Simulation summary

When TlBaPb2Cl8 (space group Pmmm) is calculated with r2SCAN+rVV10 shifted to the HSE06 gap, the theoretical onset above band gap is 0.08 eV, the onset of direct absorption at 10 per μm is 0.90 eV, the direct absorption at 589 nm is 12 per μm and the efficiency of an ideal solar cell 0.5 μm thick by direct absorption is 14.7 %. We ran r2SCAN+rVV10 shifted to the HSE06 gap on LiTl2PaTe4 (space group P2/m) and found that its theoretical onset above band gap is 0.66 eV, its onset of direct absorption at 10 per μm is 2.12 eV, its direct absorption at 589 nm is 9.5 per μm and its efficiency of an ideal solar cell 0.5 μm thick by direct absorption is 15.7 %. When NiMn2Fe3(PO4)6 (space group P1) is calculated with r2SCAN+U shifted to the HSE06 gap, the theoretical onset above band gap is 0.06 eV, the onset of direct absorption at 10 per μm is 1.46 eV, the direct absorption at 589 nm is 13 per μm and the efficiency of an ideal solar cell 0.5 μm thick by direct absorption is 31.2 %. We ran r2SCAN shifted to the HSE06 gap on Li4IrTcO6 (space group C2) and found that its theoretical onset above band gap is 0.03 eV, its onset of direct absorption at 10 per μm is 2.34 eV, its direct absorption at 589 nm is 2.2 per μm and its efficiency of an ideal solar cell 0.5 μm thick by direct absorption is 22.4 %. We ran r2SCAN+rVV10 shifted to the HSE06 gap on Cs6O2Te (space group P31m) and found that its theoretical onset above band gap is 0.53 eV, its onset of direct absorption at 10 per μm is 3.56 eV, its direct absorption at 589 nm is 0.00 per μm and its efficiency of an ideal solar cell 0.5 μm thick by direct absorption is 4.6 %. We ran r2SCAN+U shifted to the HSE06 gap on MgCo3MnO8 (space group C2) and found that its theoretical onset above band gap is 0.12 eV, its onset of direct absorption at 10 per μm is 2.96 eV, its direct absorption at 589 nm is 0.00 per μm and its efficiency of an ideal solar cell 0.5 μm thick by direct absorption is 11.0 %. We ran r2SCAN+rVV10 shifted to the HSE06 gap on MnAl2Te4 (space group I-42m) and found that its theoretical onset above band gap is 0.40 eV, its onset of direct absorption at 10 per μm is 2.89 eV, its direct absorption at 589 nm is 0.00 per μm and its efficiency of an ideal solar cell 0.5 μm thick by direct absorption is 13.1 %. When Sr3Ca5Mn8O24 (space group P4/mmm) is calculated with r2SCAN+U shifted to the HSE06 gap, the theoretical onset above band gap is 0.33 eV, the onset of direct absorption at 10 per μm is 2.62 eV, the direct absorption at 589 nm is 0.00 per μm and the efficiency of an ideal solar cell 0.5 μm thick by direct absorption is 12.3 %.